crystal  space group  method  remark  mixing enthalpy with respect to Pm RuPd3Ge4 and Pm RuPd3Si4 [meV per atom]
RuPd3Si3Ge  Pm  HSE06  doubtful: it includes the strain energy of another functional's geometry  15.19